Computed values

When the band of the Si-Cl stretch of Cl bonded to Si (mixed with the Si-Si stretch of Si bonded to three Cl and Si; one mode per cell) at the reacting site after the step Si-H* + SiCl4 → Si-SiCl3* + HCl on H-terminated Si(100)-(2×1) (one H per dimer atom) (slab model with a cell area of 1.2 nm²) is calculated with rev-vdW-DF2 (remark: the product may have lower forms), the mean length of the stretching bonds is 2.070 Å. We ran rev-vdW-DF2 on the band of the Si-O stretch of OH bonded to Si (mixed with the motion of the slab's own bonds; one mode per cell) at the reacting site after the step O-Hf(C5H5)(NMe2)2* → O-HfH(C5H5)(NMe2)* + MeN=CH2 (earlier: HfCp(NMe2)3 binds at O-H and loses NMe2 as HNMe2) on α-cristobalite SiO2(101) with 4.9 single silanols per nm² (1.6 nm² cell) (remark: the product may have lower forms) and found that its mean length of the stretching bonds is 1.642 Å.